Simulation summary

monoclinic PtMo<sub>3</sub>Te<sub>5</sub>Se<sub>3</sub> (space group Pm); GGA-PBE (remark: doubtful: it includes the strain energy of another functional's geometry); E<sub>mix</sub> (ref. PtMo<sub>3</sub>Te<sub>8</sub> and PtMo<sub>3</sub>Se<sub>8</sub>, both Pmm2) 1.409 meV atom⁻¹